At the DFT-r2SCAN level, PdPt2B [Pnma] shows an imaginary dielectric function ε2 (interband only) at 3 eV of 13 and an imaginary dielectric function ε2 (interband only) at 5 eV of 6.9.